Formula & Space group & System & Theory & Remark & Mean atomic volume [A^3/atom] \\
\hline
tetragonal Ga1 Mg1 Pd4 Zn2 & #123 & - & PBEsol & doubtful: it relaxed to a cell whose proportions differ from the given one's by over 8% & 14.2 \\
tetragonal Cu2 Lu1 O4 & #88 & - & MACE-MPA-0 (machine-learned potential) & - & 10.7 \\
Zn2VSe4 & I-4 & +2.4% biaxial strain in the (001) plane & PBEsol & - & 23.6 \\
monoclinic Al3 Pd7 & #12 & (010) biaxial strain, ε = -2.4% & HSE06 & - & 14.1 \\
tetragonal Ga5 Ir1 Nb1 & #123 & at 5 gigapascals & PET-OMat-S (machine-learned potential) & - & 16.3 \\
monoclinic Co3 Cu2 Nb4 Ni3 & #6 & - & PBEsol & - & 12.6 \\
InGa4Al2P7 & R3m & - & PBEsol & - & 20.9 \\
TaSiC2 & Pmm2 & - & PBEsol & - & 11.4 \\
Mo4RhPt & F-43m & - & LDA & - & 15.1 \\
trigonal Ge2 Sb1 Sc1 Te5 & #156 & (0001) biaxial strain, ε = -2% & rev-vdW-DF2 & - & 28.5 \\
monoclinic O9 Pb1 Si4 & #5 & - & r2SCAN & - & 11.1 \\
Ba4CuAgSi6 & Fmm2 & - & PBEsol & - & 25.0 \\
orthorhombic Fe6 Mo1 Ti5 & #71 & uniaxial strain ε = +2.4% along [100] & PBEsol & - & 12.6 \\
La3Pt3InGaSn & Pm & -4.5% biaxial strain in the (100) plane & HSE06 & - & 22.1 \\
tetragonal In1 Ni2 Ti2 & #127 & - & LDA & - & 14.0 \\
cubic B1 Cu1 Ge4 N4 & #215 & - & PET-MAD-S 1.6+D3(BJ) (machine-learned potential) & - & 26.1 \\
trigonal Cd5 S1 Te5 Zn1 & #156 & - & PBEsol & - & 31.2 \\
tetragonal Al5 Co1 Ni3 Pt1 & #99 & P4mm site ordering, fraction of unlike pairs = 9% & PBEsol & - & 12.2 \\
monoclinic Re1 Se3 Te1 V1 & #6 & (001) biaxial strain, ε = -3% & r2SCAN+D3(BJ) & - & 20.8 \\
MgCdSe2 & P4/mmm & - & r2SCAN & - & 21.9 \\
monoclinic Al1 In5 P4 Sb2 & #8 & - & r2SCAN & - & 27.6 \\
hexagonal Ba1 K1 Mo6 S6 & #174 & - & r2SCAN+SOC & - & 20.9 \\
tetragonal gallium(III) antimonide (GaSb) & #136 & - & MACE-MPA-0 (machine-learned potential) & - & 31.7 \\
rhombohedral Hg2 S7 Zn5 & #160 & - & PET-OMAD-S (machine-learned potential) & - & 20.8 \\
rhombohedral Co9 Ta2 W1 & #160 & - & PBEsol & - & 11.4 \\
orthorhombic Al2 As3 In2 N1 & #25 & uniaxial strain ε = +1% along [001] & MACE-MPA-0 (machine-learned potential) & - & 22.3 \\
tetragonal Al4 Cu1 Ti5 & #123 & - & BEEF-vdW & - & 15.8 \\
tetragonal Hf1 Mn2 Ta1 & #141 & - & PET-OMat-S (machine-learned potential) & - & 15.0 \\
tetragonal Ca1 Cd1 Sr4 & #123 & - & r2SCAN+D3(BJ) & - & 45.1 \\
triclinic Hf1 S5 Te1 Zr2 & #1 & (001) biaxial strain, ε = -1% & CHGNet 0.3.0+D3(BJ) (machine-learned potential) & - & 23.3 \\
Heusler ZrPd$_{2}$In & - & - & HSE06 & - & 17.8 \\
Ba2OHI & C2/m & - & PBEsol & doubtful: it relaxed to a cell whose proportions differ from the given one's by over 8% & 27.8 \\